At the r2SCAN meta-GGA level, hexagonal tantalum vanadium germanide (Ta2V3Ge) in P63/mmc shows a reflectivity (450 nm) of 55 %, a reflectivity (550 nm) of 56 %, a reflectivity (633 nm) of 61 % and a reflectivity (650 nm) of 61 %.

According to r2SCAN meta-GGA, Sc2MgZn3 in P4/mmm has a reflectivity (450 nm) of 52 %, a reflectivity (550 nm) of 57 %, a reflectivity (633 nm) of 59 % and a reflectivity (650 nm) of 59 %.

At the r2SCAN meta-GGA level, monoclinic intermetallic Pt2Ag2Au3 in C2/m shows a reflectivity (450 nm) of 54 %, a reflectivity (550 nm) of 59 %, a reflectivity (633 nm) of 63 % and a reflectivity (650 nm) of 63 %.

According to r2SCAN meta-GGA, CaPd2P in Pnma has a reflectivity (450 nm) of 43 %, a reflectivity (550 nm) of 42 %, a reflectivity (633 nm) of 46 % and a reflectivity (650 nm) of 45 %.

According to r2SCAN meta-GGA, monoclinic calcium platinum arsenide (CaPtAs2) in P2/m has a reflectivity (450 nm) of 43 %, a reflectivity (550 nm) of 42 %, a reflectivity (633 nm) of 41 % and a reflectivity (650 nm) of 41 %.

At the r2SCAN meta-GGA level, orthorhombic intermetallic ScRu3Al2 in Cmmm shows a reflectivity (450 nm) of 39 %, a reflectivity (550 nm) of 37 %, a reflectivity (633 nm) of 44 % and a reflectivity (650 nm) of 45 %.

According to r2SCAN meta-GGA, orthorhombic intermetallic LaMg10Ag2 in Fmmm has a reflectivity (450 nm) of 69 %, a reflectivity (550 nm) of 71 %, a reflectivity (633 nm) of 76 % and a reflectivity (650 nm) of 76 %.

According to r2SCAN meta-GGA, cubic intermetallic MgWPt6 in Fm-3m has a reflectivity (450 nm) of 67 %, a reflectivity (550 nm) of 64 %, a reflectivity (633 nm) of 63 % and a reflectivity (650 nm) of 63 %.

At the r2SCAN meta-GGA level, Sr2Au2Al3 in C2/m shows a reflectivity (450 nm) of 53 %, a reflectivity (550 nm) of 53 %, a reflectivity (633 nm) of 57 % and a reflectivity (650 nm) of 57 %.

According to r2SCAN meta-GGA, monoclinic intermetallic Ag3AuZn2 in C2/m has a reflectivity (450 nm) of 69 %, a reflectivity (550 nm) of 83 %, a reflectivity (633 nm) of 85 % and a reflectivity (650 nm) of 86 %.

According to r2SCAN meta-GGA, tetragonal intermetallic Ca2Ag3AuAl4 in P-4m2 has a reflectivity (450 nm) of 64 %, a reflectivity (550 nm) of 70 %, a reflectivity (633 nm) of 70 % and a reflectivity (650 nm) of 69 %.

At the r2SCAN meta-GGA level, monoclinic intermetallic CuAuZn3 in P21/m shows a reflectivity (450 nm) of 68 %, a reflectivity (550 nm) of 66 %, a reflectivity (633 nm) of 66 % and a reflectivity (650 nm) of 67 %.

According to r2SCAN meta-GGA, tetragonal rhodium zinc indium boride (Rh5Zn2InB2) in P4/mbm has a reflectivity (450 nm) of 47 %, a reflectivity (550 nm) of 49 %, a reflectivity (633 nm) of 49 % and a reflectivity (650 nm) of 49 %.

At the r2SCAN meta-GGA level, tetragonal intermetallic LaCuAgSn2 in I-4m2 shows a reflectivity (450 nm) of 51 %, a reflectivity (550 nm) of 51 %, a reflectivity (633 nm) of 51 % and a reflectivity (650 nm) of 50 %.

According to r2SCAN meta-GGA, orthorhombic intermetallic LaMg4Ir in Pmma has a reflectivity (450 nm) of 51 %, a reflectivity (550 nm) of 54 %, a reflectivity (633 nm) of 64 % and a reflectivity (650 nm) of 65 %.

According to r2SCAN meta-GGA, rhombohedral intermetallic SrAu2Zn in R-3m has a reflectivity (450 nm) of 59 %, a reflectivity (550 nm) of 65 %, a reflectivity (633 nm) of 70 % and a reflectivity (650 nm) of 71 %.

At the r2SCAN meta-GGA level, tetragonal calcium titanium platinum phosphide (Ca2TiPt7P3) in I-4m2 shows a reflectivity (450 nm) of 50 %, a reflectivity (550 nm) of 52 %, a reflectivity (633 nm) of 53 % and a reflectivity (650 nm) of 54 %.

According to r2SCAN meta-GGA, monoclinic intermetallic Cu2Al5 in C2/c has a reflectivity (450 nm) of 79 %, a reflectivity (550 nm) of 75 %, a reflectivity (633 nm) of 75 % and a reflectivity (650 nm) of 75 %.

At the r2SCAN meta-GGA level, tetragonal intermetallic Sc4Rh5Ga in P4/mmm shows a reflectivity (450 nm) of 33 %, a reflectivity (550 nm) of 45 %, a reflectivity (633 nm) of 52 % and a reflectivity (650 nm) of 53 %.

At the r2SCAN meta-GGA level, RuPd7 in Fm-3m shows a reflectivity (450 nm) of 68 %, a reflectivity (550 nm) of 71 %, a reflectivity (633 nm) of 75 % and a reflectivity (650 nm) of 76 %.

According to r2SCAN meta-GGA, orthorhombic intermetallic Ti6Fe5 in Immm has a reflectivity (450 nm) of 59 %, a reflectivity (550 nm) of 57 %, a reflectivity (633 nm) of 57 % and a reflectivity (650 nm) of 57 %.

According to r2SCAN meta-GGA, orthorhombic intermetallic Sc6Ga5Al in Immm has a reflectivity (450 nm) of 56 %, a reflectivity (550 nm) of 58 %, a reflectivity (633 nm) of 60 % and a reflectivity (650 nm) of 60 %.

At the r2SCAN meta-GGA level, VFe2Ni in P4/mmm shows a reflectivity (450 nm) of 61 %, a reflectivity (550 nm) of 64 %, a reflectivity (633 nm) of 64 % and a reflectivity (650 nm) of 63 %.

According to r2SCAN meta-GGA, tetragonal intermetallic Mg2PtCu in I-4m2 has a reflectivity (450 nm) of 48 %, a reflectivity (550 nm) of 56 %, a reflectivity (633 nm) of 69 % and a reflectivity (650 nm) of 72 %.

At the r2SCAN meta-GGA level, rhombohedral intermetallic CeLu3Ru3 in R3m shows a reflectivity (450 nm) of 51 %, a reflectivity (550 nm) of 54 %, a reflectivity (633 nm) of 54 % and a reflectivity (650 nm) of 54 %.

According to r2SCAN+rVV10, tetragonal intermetallic YCuBi2 in P4/nmm has a reflectivity (450 nm) of 58 %, a reflectivity (550 nm) of 54 %, a reflectivity (633 nm) of 53 % and a reflectivity (650 nm) of 54 %.

According to r2SCAN meta-GGA, tetragonal intermetallic MgHf8 in I4/mmm has a reflectivity (450 nm) of 52 %, a reflectivity (550 nm) of 54 %, a reflectivity (633 nm) of 59 % and a reflectivity (650 nm) of 59 %.

At the r2SCAN meta-GGA level, tetragonal calcium platinum arsenide (CaPtAs) in I41md shows a reflectivity (450 nm) of 37 %, a reflectivity (550 nm) of 42 %, a reflectivity (633 nm) of 45 % and a reflectivity (650 nm) of 45 %.

At the r2SCAN meta-GGA level, hexagonal intermetallic SrAg4Al6 in P-6m2 shows a reflectivity (450 nm) of 64 %, a reflectivity (550 nm) of 63 %, a reflectivity (633 nm) of 69 % and a reflectivity (650 nm) of 69 %.

At the r2SCAN meta-GGA level, Mg3Au2Zn4 in C2/m shows a reflectivity (450 nm) of 70 %, a reflectivity (550 nm) of 72 %, a reflectivity (633 nm) of 74 % and a reflectivity (650 nm) of 75 %.

At the r2SCAN meta-GGA level, orthorhombic intermetallic ZrTi2 in Cmcm shows a reflectivity (450 nm) of 60 %, a reflectivity (550 nm) of 63 %, a reflectivity (633 nm) of 62 % and a reflectivity (650 nm) of 63 %.

According to r2SCAN meta-GGA, In7Sn3 in C2/m has a reflectivity (450 nm) of 80 %, a reflectivity (550 nm) of 81 %, a reflectivity (633 nm) of 82 % and a reflectivity (650 nm) of 82 %.